Computed values

When tetragonal MoZr4N4 (space group I4/m) (under biaxial strain of -1.5% in the (001) plane) is calculated with revTPSS, the computed band-gap energy is 0.00 eV. We ran HSE06 on rhombohedral InSc3O6 (space group R3) and found that its computed band-gap energy is 5.62 eV. When tetragonal CuAg2Sr2O2Se2 (space group I4/mmm) is calculated with HSE06, the computed band-gap energy is 0.00 eV. When tetragonal In2CuAgTe4 (space group I-42m) is calculated with HSE06, the computed band-gap energy is 0.68 eV.